Calculated properties

formula; symmetry; theory; result
NiBi₂PbO₆; R3, No. 146; r2SCAN+U; "lead electric field gradient (Vzz) 11.8 ×10²¹ V/m²; EFG asymmetry parameter η at the Pb site 0.01; nickel electric field gradient (Vzz) 0.082 ×10²¹ V/m²; EFG asymmetry parameter η at the Ni site 0.80; Ni quadrupolar coupling magnitude 0.320 MHz; highest Ni NQR frequency 0.176 MHz"
RhPt12In3; P4/mmm; DFT-r2SCAN; magnetization M 0.15 Bohr magnetons per atom
Ag₃Y₃SbS₈; R3̄m, No. 166; DFT-r2SCAN; "Ag 4d electron count per atom (filled states) 9.9; silver 4d band centre (filled states only, Fermi level at zero) -3.17 eV; Y 4d electron count per atom (filled states) 1.7; Sb 5s electron count per atom (filled states) 1.7; antimony 5s band centre (filled states only, Fermi level at zero) -9.23 eV; Sb 5p electron count per atom (filled states) 2.3"
Mn₂Sr₂O₄Se; Pnma, No. 62; DFT-r2SCAN; "n-type DOS effective mass 3.1 m_0; effective density of states for electrons at T = 300 K 1.4e+20 cm⁻³; energy of the next same-spin conduction band above the lowest conduction band 0.11 eV; mh* 0.87 m_0; hole DOS effective mass 2.2 m_0; VB effective density of states at 300 K 8.1e+19 cm⁻³"